[r2SCAN+rVV10] clean (0001) surface of ruthenium, surface Ru atom (bonded to H and 9 Ru; level with the adsorbate-free surface's top heavy atom) beside intact adsorbed Hf(NEtMe)4, 0.63 nm⁻² coverage: Ru-H bond distance = 2.07 Å, min. Ru-Ru bond distance = 2.55 Å, upper end of the Ru–Ru bond-length range = 2.75 Å